Computed values

1. C_B(0,0) C_B(1,0) C_B(1,1) C_N(0,0) C_N(1,0) C_N(2,1) defect in hBN under (0, +1.4)% strain: r2SCAN Berry phase and orbital centroids Stark dipole Δμ 15.6 D